Simulation summary

compound; symmetry; system; functional; remark; result
Ag3O4; -; thin (010)-oriented layer, ca. 9 Å thick, outermost oxygen exchanged for carbon; PBEsol; -; "mean distance to the closest neighbouring atom 1.780 angstrom; separation of the outermost nuclei along the surface normal 10.77 angstrom; nearest-neighbour distance from a substitution site to the rest of the slab 1.149 angstrom"
MgCd3PdPtCu6; No. 160; -; PBEsol; -; cell volume per atom 15 A^3/atom
Mg2AgGaSe4; No. 121; cadmium atom occupying a silver lattice site, 1 out of 8; PBEsol; -; "calculated largest Eg near the Fermi energy 1.207 eV; calculated gap between the highest occupied and lowest unoccupied levels 0.000 eV"
CoIr3Pt4Si4; No. 121; -; r2SCAN; -; "crystallographic density Dx 14.67 g/cm³; mean distance to the closest neighbouring atom 2.330 angstrom; unit-cell edge length a 5.371 angstrom; c-axis lattice parameter 12.00 angstrom; mean nearest-neighbour (NN) distance of cobalt for a coordination number of 12 2.614 angstrom; mean nearest-neighbour (NN) distance of iridium for a coordination number of 12 2.702 angstrom"
Al7P3As3Sb; Imm2; neutral Al vacancy (site 3 of 7), 28-atom cell; HSE06; -; "calculated largest Eg near the Fermi energy 1.084 eV; calculated gap between the highest occupied and lowest unoccupied levels 0.000 eV"
TaMo2; No. 227; -; PET-OMAD-S (machine-learned potential); -; "Poisson's ratio (Voigt–Reuss–Hill average) 0.382; isotropic aggregate VP 4.994 km s⁻¹; S-wave velocity of the polycrystalline material 2.179 km s⁻¹; elastic-constant Debye temperature TD 287.4 K"
MoSeTe; No. 44; sulfur atom occupying a selenium lattice site (site 2 of 2), 1 out of 8; r²SCAN+rVV10; -; substitution energy -0.4 eV
Sr2CaPd4In3; No. 115; neutral indium-site vacancy (5-fold site), 30-atom supercell, elemental reference states; r2SCAN; -; E_f 1.5 eV
ZrSnO4; I41/a; -; mBEEF; doubtful: the cell and its end members may not have kept one structure; E_mix (ref. ZrO2 and SnO2, both P42/nmc) -8.884 meV/atom
NbW2MoTe8; No. 25; antimony atom occupying a tellurium lattice site (next to 1 Nb and 2 W), 1 out of 16; PET-MAD-S 1.6 (machine-learned potential); doubtful: it includes the strain energy of another functional's geometry; substitution energy 1.1 eV
HfRh4Zn2Si; No. 123; arsenic atom occupying a silicon lattice site, 1 out of 4; HSE06; -; N(E) within ~0.4 eV of EF 0.193 states/eV per atom
Ag2S; No. 19; (100) face, d_slab = 8.8 Å; r2SCAN; -; VBM depth below vacuum 5.7 eV